formula & symmetry & system & method & result \\
\hline
antifluorite Rb$_2$Te & Fm$\bar{3}$m, cubic & - & GGA-PBE & G$_H$ 5.51 GPa; E$_{VRH}$ 14.24 GPa; elastic stiffness c11 19.69 GPa; elastic stiffness c12 7.32 GPa; elastic stiffness c44 5.10 GPa \\
NbRuSr$_2$O$_6$ & I4/m, tetragonal & +1.5% biaxial strain parallel to (001) & PBEsol+D3(BJ)-ATM & N(E) within ~0.2 eV of E$_F$ 0.334 states/eV per atom; spin polarisation in the vicinity of the Fermi level -68.91 %; maximum site-projected spin moment 0.560 Bohr magnetons; ΔE vs. the undeformed cell 6.199 meV per atom; avg. in-plane stress (+ = tension) 5.256 GPa \\
Pd$_2$BaCTe & P4mm, tetragonal & lattice parameters set to BaPd$_2$CSe values & GGA-PBEsol & N(E) within ~0.2 eV of E$_F$ 0.395 states/eV per atom \\
GeSb$_2$Se$_2$Te$_2$ & R$\bar{3}$m, rhombohedral & 3 GPa & GGA-PBE & volume 26 Å³/atom \\